ScTlS<sub>2</sub> in R-3m by vdW-DF3-opt1 -> lowest q = 0 optical phonon frequency ν<sub>opt</sub> (minus sign if imaginary) 56.43 1/cm
perovskite BiInO<sub>3</sub> in Pna2<sub>1</sub> by DFT (PBEsol) -> lowest q = 0 optical phonon frequency ν<sub>opt</sub> (minus sign if imaginary) 63.95 1/cm, average ε<sub>∞</sub> 6.211, orientationally averaged refractive index in the long-wavelength limit 2.492
AuGaS2 in R-3m by r2SCAN meta-GGA -> lowest q = 0 optical phonon frequency ν<sub>opt</sub> (minus sign if imaginary) 69.77 1/cm, lattice thermal conductivity κ<sub>⊥</sub> (normal to c) at 300 K 5.623 W m-1 K-1
RbCrSe<sub>2</sub> in I-4m2 by DFT (PBEsol) -> lowest q = 0 optical phonon frequency ν<sub>opt</sub> (minus sign if imaginary) 75.21 1/cm
Na<sub>2</sub>In<sub>3</sub>Br<sub>5</sub> in C2/m by r2SCAN meta-GGA -> lowest q = 0 optical phonon frequency ν<sub>opt</sub> (minus sign if imaginary) 32.63 1/cm, average ε<sub>∞</sub> 4.534, orientationally averaged refractive index in the long-wavelength limit 2.129
La2ScGe2 in Immm by HSE06 hybrid DFT -> lowest q = 0 optical phonon frequency ν<sub>opt</sub> (minus sign if imaginary) 86.97 1/cm
Mg2Zn2SnSiO8 in C2/m by r2SCAN meta-GGA -> lowest q = 0 optical phonon frequency ν<sub>opt</sub> (minus sign if imaginary) 145.0 1/cm
HfSi<sub>3</sub>C<sub>4</sub> in P-4m2 by PET-MAD-S 1.6 (machine-learned potential) -> lowest q = 0 optical phonon frequency ν<sub>opt</sub> (minus sign if imaginary) 129.8 1/cm
ordered GaP<sub>0.8</sub>Sb<sub>0.2</sub> in I-4m2 by r2SCAN meta-GGA -> lowest q = 0 optical phonon frequency ν<sub>opt</sub> (minus sign if imaginary) 58.17 1/cm
Ta2ZnAl in I4/mmm by HSE06 hybrid DFT -> lowest q = 0 optical phonon frequency ν<sub>opt</sub> (minus sign if imaginary) 85.21 1/cm
MnFe<sub>2</sub>Co<sub>3</sub> in P2/m by DFT (PBEsol) (remark: doubtful: the cells may be in different spin or electronic states, so their differences needn't come from the stated change) -> lowest q = 0 optical phonon frequency ν<sub>opt</sub> (minus sign if imaginary) 142.1 1/cm
Au<sub>2</sub>Ge<sub>2</sub>BiSb in Pm by HSEsol (remark: doubtful: it relaxed to a cell whose proportions differ from the given one's by over 8%) -> lowest q = 0 optical phonon frequency ν<sub>opt</sub> (minus sign if imaginary) 41.31 1/cm